Computed values

crystal & system & theory & remark & Bader atomic charge q(Mo) in the electronic ground state [e] & Bader charge of Mo with the core hole (hole charge included) [e] \\
\hline
adsorbate-free Mo(110) & surface Mo atom (bonded to 10 Mo, and to Cl and Al of the adsorbate; 0.1 Å above the adsorbate-free surface's top heavy atom) beside reacted AlMe2Cl (split into C2H6Al (on Mo) and Cl (on Mo)), coverage 0.89 per nm² & r²SCAN on r²SCAN+rVV10 geometries & other products may be lower & 0.10 & -0.37 \\